Calculated properties

a-InGaZnO4, O atom (bonded to 2 In and 1 Ga at 1.86 to 2.19 Å), defect-free, quenched sample 7
functional: r2SCAN with semicore states
remark: such values missed their lab check; a learned potential made the glass
¹⁷O QCC (C_Q): 4.73 MHz

[ZnCl(H2O)5]⁺ in aqueous solution, octahedral, singlet
functional: B3LYP-D4/C-PCM with no outer waters
Zn–Cl bond distance: 2.331 Å
shortest Zn–OH2 bond length: 2.161 Å
max. zinc–water bond length r(Zn–O_w): 2.174 Å

bare silicon (001) wafer surface, 2×1 reconstructed, reaction SnH4(g) → SnH3* + H* (dissociative adsorption) at neighbouring atoms of two dimers in one row (bare Ge and bare Ge), 2.36 nm² cell
functional: r2SCAN+rVV10
remark: a state with two lone dangling bonds may have a lower, spin-polarized form
zero-point vibrational energy (ZPVE) correction to the reaction energy of the product relative to the separated reactants: 0.06 eV

Ge–Ge bond cleavage in GeH(SiH3)2-GeH3 (SiGe cluster model) by H2O in aqueous solution, 3 further explicit waters, in pure water, an alternative to the lowest path found, direct path with no adduct
functional: LC-ωPBE-D3(BJ)/SMD//B3LYP-D4
remark: this method missed its lab check; a structure keeps a stray imaginary mode; ωB97M-V's barriers for Ge and SiGe are far above those from measured etch rates
Gibbs free energy of activation ΔG‡ at 25 °C for the greatest climb from the reactants or any previously reached minimum: 207.2 kJ mol⁻¹

gas-phase dissociation Ge(NMe2)3 → Ge(NMe2)2 + NMe2
functional: PBE0-D3(BJ)//ωB97X-D3(BJ)
remark: not checked against measurements
bond strength (BDE, 0 K): 1.06 eV

the reactant complex of the gas-phase abstraction Mo(N(CH3)2)4 + H → Mo(CH3NCH2)(N(CH3)2)3 + H2, doublet
functional: ωB97X-D3(BJ)
length of the C–H bond that is cleaved in the reaction: 1.10 Å
carbon-hydrogen bond order from Mayer analysis for the bond that the reaction breaks: 0.95
interatomic distance for the H-H bond made in the reaction: 2.03 Å
MBO(H–H) for the bond made in the reaction: 0.00

4-atom Rh cluster on TiN(111) terminated by a complete O layer at the positions of the next N layer, lowest flat-lying form
functional: r2SCAN+rVV10
remark: its magnetic state differs between methods; an idealized termination
minimum Rh–Rh distance within the cluster: 2.39 Å
closest contact with a surface O atom: 2.09 Å
sum of the Bader charges of the cluster atoms: 1.12 e
sum of the Hirshfeld spin moments of the cluster atoms: 6.5 Bohr magnetons
cluster/support interaction energy with the isolated cluster kept at its adsorbed geometry (positive for attraction): 3.48 eV

diamond cubic Si [Fd-3m, No. 227], H_i–O_i, charge +1, Cs symmetry, atom: the defect's O, with 2 Si as neighbours
functional: r2SCAN
single-atom spring constant k_max along the stiffest direction with all other atoms clamped: 52.3 eV/Å²
on-site IFC (intermediate axis, other atoms fixed): 7.98 eV/Å²
on-site force constant along the softest direction (all other atoms fixed): 2.16 eV/Å²

Cl adatom layer on CoAl(110) terminated by both Al and Co atoms, 0.91 nm² cell
functional: RPBE//rev-vdW-DF2
remark: not checked against measurements; at best metastable in rev-vdW-DF2
average formation energy per adsorbate at a coverage of 13.2 nm⁻², relative to gas-phase Cl2: -0.87 eV

the gas-phase dissociative ionization e⁻ + PhPO3H2 → Ph⁺ + PO(OH)2 + 2 e⁻, parent molecule: phenylphosphonic acid
functional: r2SCAN-D4//ωB97X-D3(BJ)
remark: not checked against measurements
reaction threshold energy from thermochemistry at 0 K: 12.22 eV

a-In–Ga–Zn–O with cation ratio In:Ga:Zn = 10:1:1, Ga atom (with a share of the trapped electrons; neighbours O at 1.82, 1.89 and 1.89 Å; nearest metal In at 3.05 Å; 1.81 Å from the defect) at an O vacancy (charge 0; the missing O was bonded to 2 In and 1 Ga; nearest metals Ga at 1.8 Å, In at 2.1 Å, In at 2.6 Å, In at 3.1 Å and In at 3.2 Å)
functional: HSE06 ΔSCF on r2SCAN geometries
remark: not checked against measurements; a learned potential made the glass; it may ionize in a larger cell
Ga 2p XPS binding energy shift vs. the mean over Ga atoms in the defect-free film: -0.85 eV

Be + Cu system (two neutral atoms in free space), lowest electronic state found, relative to the separate atoms
functional: scalar-relativistic CCSD(T)
remark: not checked against measurements
pair interaction energy at an interatomic distance of 1.4 Å: 2.414 eV
pair interaction energy at an interatomic distance of 1.5 Å: 1.040 eV
pair interaction energy at an interatomic distance of 1.6 Å: 0.116 eV
pair interaction energy at an interatomic distance of 1.8 Å: -0.845 eV

AlFI3* dissociation to AlI3* + F* on the RhAl(110) surface exposing both Al and Rh
functional: harmonic transition-state theory on rev-vdW-DF2
remark: this method missed its lab check on barriers; an adsorbate has partly split; only an estimate, as no saddle converged; further bonds break past the saddle
log10 k_fwd (s⁻¹) at 200 °C: -0.7
log10 k_fwd (s⁻¹) at 300 °C: 1.7
log10 k_fwd (s⁻¹) at 400 °C: 3.4

InAs (F-43m) with Mg on 3.12% of the In sites (5.6×10²⁰ cm⁻³), periodic array of neutral dopants, at the undoped r2SCAN+rVV10 lattice
functional: r2SCAN
remark: not checked against measurements
spin–orbit coupling (SOC) contribution to the depth of E_F below the valence band top for the pure host with rigid bands at the same hole density: 0.095 eV

hydroxylated monoclinic ZrO2(-111), with 4.5 bridging OH per nm², carrying the product of O-H* + RuO4 → O-RuO3(OH)*, H2 adsorbed, 1.33 nm² cell
functional: HSE06-D3(BJ)//r2SCAN+rVV10
remark: not checked against measurements
energy change on adsorption of the intact molecule (negative if bound): -0.11 eV

layered hexagonal Al0.67Sc0.33N alloyed with B (8.33% of the cation sublattice), flat layers imposed, clamped to the wurtzite phase's (0001) plane at +2% biaxial strain, one quasi-random Al28Sc16B4N48 cell
functional: r2SCAN
remark: not checked against measurements
a-axis lattice constant: 3.312 Å
cell parameter c: 4.517 Å

the reaction Rh(EtCp)* → Rh(cyclo[C(CHCH3)CHCHCHCH])* + H* on Rh(111) precovered with 4.0 N per nm², 1.01 nm² cell
functional: optB88-vdW//rev-vdW-DF2
remark: the same calculation in rev-vdW-DF2 missed its lab check on clean surfaces' barriers
barrier height from the adsorbed reactant to the transition state: 1.13 eV
E_a of the reverse step, with the products adsorbed apart as the reference: 0.69 eV

H2PO4⁻-induced splitting of Al(OH)2(H2O)-OAl(OH)2(H2O) (Al2O3 model cluster) at its Al–O bond under aqueous conditions, 3 further explicit waters, etchant at 1 mol/L, a path on which the metal first binds the new group
functional: ωB97M-V/SMD//B3LYP-D4
remark: this method missed its lab check; includes the metal's uptake of water; the metal may hold too few waters; forms with a further bridge, which can be much lower, were left out
electronic energy of the pre-reaction complex with respect to the separated reactants: -85.1 kJ mol⁻¹
ΔE_elec of TS1 (Al-O formation) vs. separated reactants: -73.8 kJ mol⁻¹
electronic energy ΔE of the intact-bond intermediate with a new non-aqua ligand on the metal, measured from the isolated reactants: -125.7 kJ mol⁻¹
electronic energy of TS2 (Al-O bond cleavage) relative to the separated reactants: -89.2 kJ mol⁻¹
ΔE_el(separated reactants → product complex): -106.3 kJ mol⁻¹

an isolated pair of neutral Rb and In atoms, lowest electronic state found, relative to the separate atoms
functional: scalar-relativistic PBE0
remark: not checked against measurements
pair interaction energy at an interatomic distance of 0.3 Å: 10736.5 eV
pair interaction energy at an interatomic distance of 0.35 Å: 7327.9 eV
pair interaction energy at an interatomic distance of 0.4 Å: 5156.1 eV
pair interaction energy at an interatomic distance of 0.45 Å: 3635.1 eV
pair interaction energy at an interatomic distance of 0.5 Å: 2644.0 eV
pair interaction energy at an interatomic distance of 0.6 Å: 1513.6 eV

loss of one H atom from a ligand of adsorbed Co(acac)2 yielding Co(CH3C(O)CHC(CH2)O)(acac)* and H* on Co(0001), acac: acetylacetonate
functional: harmonic transition-state theory on RPBE//rev-vdW-DF2
remark: it probably has a faster way to split
300 °C reverse rate constant per site at unit coverages, log10(k/s⁻¹): 6.9
log10 of the reactive sticking coefficient at 300 °C: -23.4

gaseous SbMe⁺, doublet, cation of: methylantimony
functional: ωB97X-D3(BJ)
R_Sb–C: 2.087 Å

amorphous TiO2 with 4.1 OH per nm², reaction RuCp2 → Ru(C5H5)* + C5H5* (RuCp2 = bis(cyclopentadienyl)ruthenium), 1.46 nm² cell
functional: r2SCAN+rVV10
remark: this method missed its lab check on barriers; a higher saddle may lie on the way; one patch of a glass that a learned potential made; the saddle covers only part of the step
activation barrier from the adsorbed state: 2.28 eV
apparent barrier (transition state vs. separated reactants): 1.23 eV

bare Ru(0001) slab, reaction Ta(NMe2)5 → C10H29N5Ta* + H* (by C-H scission; Ta(NMe2)5 = pentakis(dimethylamido)tantalum) at a full inhibitor layer of bis(dimethylamino)dimethylsilane (bound by SiMe2(NMe2)2 → SiC6H17N2* + ½ H2; 1.9 per nm²), 1.57 nm² cell, gas at 10 Pa
functional: transition-state theory on rev-vdW-DF2//r2SCAN+rVV10
remark: not checked against measurements; a product has no bond to the surface, and might desorb; an unconfirmed saddle; the inhibitors move aside, over an unknown barrier; with estimated vibrations
log10 of the reverse rate constant in s⁻¹ at 250 °C: 5.6

reaction Al(CH3CH(CH2)CH3)* + H* → Al* + CH3CH(CH3)CH3* on Al-terminated RuAl(100)
functional: harmonic transition-state theory on r2SCAN+rVV10//rev-vdW-DF2
remark: the same calculation in rev-vdW-DF2 missed its lab check on barriers
300 °C reverse rate constant per site at unit coverages, log10(k/s⁻¹): -1.9

the gas-phase dissociative ionization e⁻ + Ge(OAc)2 → Ge(OAc)⁺ + OAc + 2 e⁻
functional: r2SCAN-D4//ωB97X-D3(BJ)
remark: not checked against measurements
reaction threshold energy from thermochemistry at 0 K: 10.75 eV

near-interface W_Ga plus F in an a-Al2O3/a-InGaZnO4 stack, 6.7 Å into the amorphous InGaZnO4 from interface 1
functional: HSE06
remark: one site in one model; includes a wider rearrangement of the stack; not checked against measurements
energy change on passivation, atoms exchanged with F2 molecules, Fermi level at midgap of amorphous InGaZnO4 (negative if exothermic): -1.83 eV
ΔE_pass for HF → passivated defect + 1/2 H2, E_F at midgap of a-InGaZnO4 (negative = exothermic): 1.07 eV

sapphire (Al2O3), Fe_Al, charge 0, spin 5/2, about C3 symmetry, nucleus: Al with 6 O at 1.86 to 1.97 Å, 2.71 Å from the atom with the most spin
functional: DD-PBE0 on HSE06 geometries
²⁷Al nuclear quadrupole coupling constant (NQCC): 2.12 MHz
N↑ − N↓ in the atom's Voronoi cell: -0.002 electrons

polar orthorhombic (Pca21) Hf0.5Zr0.5O2 with La on 6.25% of the cation sites, Sc on 6.25% of the cation sites and compensating vacancies on 3.12% of the O sites, stress-free, one quasi-random Hf14Zr14La2Sc2O62 cell, single domain, axis 1 the long one and 3 along the polarization as counted from fluorite
functional: HSE06
remark: not checked against measurements; the polar phase is strongly distorted
d33: -0.8 pm/V
d31: 0.4 pm/V
d32: -2.1 pm/V
d15: 2.6 pm/V
d24: 9.9 pm/V
thin-film piezoelectric coefficient d33,f along c, substrate-clamped: -1.36 pm/V

the gas-phase dissociative electron attachment e⁻ + 4-FC6H4NH2 → C6H4F⁻ (SMILES Fc1cc[c]cc1) + NH2, parent molecule: 4-fluoroaniline
functional: r2SCAN-D4//ωB97X-D3(BJ)
remark: not checked against measurements
reaction threshold energy from thermochemistry at 0 K: 3.09 eV

the reaction CHCHCHCH(C)O* → CHCCHCH(C)O* + H* on Mo(111)
functional: r2SCAN+rVV10//rev-vdW-DF2
remark: not checked against measurements
ΔE of reaction with adsorbates at infinite separation: 0.00 eV

gas-phase dissociative ionization e⁻ + Hdmamp → (CH3)2NCH2C(CH3)2⁺ (rearranged) + OH + 2 e⁻, parent molecule: 1-dimethylamino-2-methyl-2-propanol
functional: r2SCAN-D4//ωB97X-D3(BJ)
reaction threshold energy from thermochemistry at 0 K: 9.37 eV

gas-phase dissociation SiF3(SMe)⁻ (in loosely held pieces) → SiF3⁻ + SMe
functional: ωB97M-V//ωB97X-D3(BJ)
remark: not checked against measurements
ΔE_diss(0 K): 2.19 eV